First-principles data

Q: What does DFT (PBEsol) give for the (100) surface of tetragonal LiSr2ReO6 (I4/m) (11.0 Å thick film)?
A: The electron affinity is 4.9 eV.

Q: What does HSEsol give for a 2D sheet of PbSO3?
A: The electron affinity is 1.6 eV.

Q: What does PBE+D3 give for the (100) surface of LiBaGaP2 (I-4m2) (4.0 Å film)?
A: The electron affinity is 2.6 eV.

Q: What does PBE+D3(BJ) give for the (11-20) surface of rhombohedral TlGaPAs (R3m) (8.3 Å thick film)?
A: The electron affinity is 4.1 eV.

Task: estimate the DFT (PBE) result for the (11-20) surface of rhombohedral CdHfO3 (R3c) (11.0 Å thick film).
Answer: electron affinity 4.0 eV

Task: estimate the HSE06+D3(BJ) result for the (0001) surface of β-Ge3N4 (7.8 Å thick film).
Answer: electron affinity 4.9 eV

Q: What does DFT (PBEsol) give for the (111) surface of Si-I (18.8 Å film with H-terminated surfaces)?
A: The electron affinity is 4.0 eV.

Q: What does DFT (PBE) give for a neutral Te vacancy (next to 3 Ge and 3 Sb) in a sheet of GeSb2Te4 (28-atom cell) (remark: doubtful)?
A: The electron affinity is 4.9 eV.

Q: What does DFT (PBEsol) give for the (110) surface of tetragonal CsTlClI (P4mm) (10.2 Å thick film)?
A: The electron affinity is 2.2 eV.

Q: What does DFT (PBE) give for the (001) surface of beta-TaNO (P21/c) (5.2 Å thick film)?
A: The electron affinity is 4.6 eV.

Task: estimate the DFT (PBEsol) result for the (100) surface of orthorhombic Ga2NP (Pmn21) (7.0 Å thick film).
Answer: electron affinity 3.7 eV

Q: What does DFT (PBE) give for the (001) surface of rocksalt MgO (12.5 Å thick film)?
A: The electron affinity is 1.4 eV.
As measured, MgO (Fm-3m) has an electron affinity of 0.85 eV.

Q: What does DFT-LDA give for a slab cut parallel to the (110) plane of ZnGeAs2 (roughly 8 angstroms thick)?
A: The electron affinity is 4.8 eV.

Task: estimate the DFT-LDA result for a 2D sheet of 4H-SnS2 (3-layer slab).
Answer: electron affinity 5.6 eV
As measured, SnS2 (P-3m1) has an electron affinity of 4.2 eV.

Task: estimate the DFT (PBE) result for a 2D sheet of ordered GaTe0.5Se0.5 (remark: doubtful).
Answer: electron affinity 4.0 eV

Q: What does DFT (PBEsol) give for the (100) surface of monoclinic ordered Ge0.8Si0.2 (C2/m) (5.7 Å film with H-terminated surfaces)?
A: The electron affinity is 3.3 eV.